Calculated properties

HgBa₂CuO₄ in P4/mmm, +3% (001) biaxial strain by BLYP -> calculated band gap 0.0 eV
Co₄NiSi₁₀ in Immm, 4 GPa by r²SCAN -> longest Si–X distance (X = first-shell neighbor) 2.665 angstrom, relative volume variation -1.940 %
NbW₃S₃Se₅ in Cm, uniaxial strain ∥ [001]: -1% by PBE+D3(BJ) -> longest S–X distance (X = first-shell neighbor) 2.441 angstrom, mean transverse normal strain 0.193 %
Co₈Ge₅Si₃ in R3, +2.25% shear, axes [0001] and [11̄00] by GGA-PBE -> average nearest-neighbor distance 2.344 angstrom, min. Ge–1NN distance 2.335 angstrom, longest Ge–X distance (X = first-shell neighbor) 2.871 angstrom